DFT results

Crystal  Symmetry  System  Theory  Result
tetragonal GeSiC2  P-4m2, No. 115  temperature: 300  r2SCAN+rVV10  phonon thermal conductivity along the c axis at room temperature from r2SCAN Boltzmann transport calculations 205.80 W/(m·K)
tetragonal YPaO4  I4_1/amd, No. 141  temperature: 300  DFT (r2SCAN)  phonon thermal conductivity along the c axis at room temperature from r2SCAN Boltzmann transport calculations 9.63 W/(m·K)
tetragonal Al2SnTe  I-42d, No. 122  temperature: 300  DFT (r2SCAN)  phonon thermal conductivity along the c axis at room temperature from r2SCAN Boltzmann transport calculations 16.42 W/(m·K); relative increase in r²SCAN κ_lat at room temperature on removing phonon-isotope scattering 6.3 %
normal spinel Mg2SnO4  Fd-3m  temperature: 300  DFT (r2SCAN)  phonon thermal conductivity along the c axis at room temperature from r2SCAN Boltzmann transport calculations 27.70 W/(m·K)
MoO3-II  P21/m  temperature: 300  r2SCAN+D4  phonon thermal conductivity along the c axis at room temperature from r2SCAN Boltzmann transport calculations 2.85 W/(m·K)
tetragonal BeTa2SiO8  I-4m2, No. 119  temperature: 300  DFT (r2SCAN)  phonon thermal conductivity along the c axis at room temperature from r2SCAN Boltzmann transport calculations 12.79 W/(m·K)
tetragonal MgBe3Se4  I-42m, No. 121  temperature: 300  DFT (r2SCAN)  phonon thermal conductivity along the c axis at room temperature from r2SCAN Boltzmann transport calculations 25.54 W/(m·K)
monoclinic Cs4Hg3ZnGa4Te12  C2/c, No. 15  temperature: 300  r2SCAN+rVV10  phonon thermal conductivity along the c axis at room temperature from r2SCAN Boltzmann transport calculations 0.22 W/(m·K)
trigonal HfTa8Pt8AuGa9  P31m, No. 157  temperature: 300  DFT (r2SCAN)  phonon thermal conductivity along the c axis at room temperature from r2SCAN Boltzmann transport calculations 19.33 W/(m·K)
sulvanite Cu3VS4  -  temperature: 300  r2SCAN+rVV10  phonon thermal conductivity along the c axis at room temperature from r2SCAN Boltzmann transport calculations 10.75 W/(m·K)
scheelite-type LiScF4  -  temperature: 300  DFT (r2SCAN)  phonon thermal conductivity along the c axis at room temperature from r2SCAN Boltzmann transport calculations 5.25 W/(m·K)
tetragonal PbBiTeI3  P-4m2, No. 115  temperature: 300  r2SCAN+rVV10  phonon thermal conductivity along the c axis at room temperature from r2SCAN Boltzmann transport calculations 0.47 W/(m·K)
tetragonal Zr2(BO4)(PO4)  I-4m2, No. 119  temperature: 300  DFT (r2SCAN)  phonon thermal conductivity along the c axis at room temperature from r2SCAN Boltzmann transport calculations 19.11 W/(m·K)
hexagonal Mo3B2S9  P-62m, No. 189  temperature: 300  r2SCAN+rVV10  phonon thermal conductivity along the c axis at room temperature from r2SCAN Boltzmann transport calculations 1.17 W/(m·K)
LuHO  F-43m  temperature: 300, grain: 20  DFT (r2SCAN)  phonon thermal conductivity along the c axis at room temperature from r2SCAN Boltzmann transport calculations 33.26 W/(m·K)
orthorhombic Zn2PI  Pna2_1, No. 33  temperature: 300  r2SCAN+rVV10  phonon thermal conductivity along the c axis at room temperature from r2SCAN Boltzmann transport calculations 1.13 W/(m·K)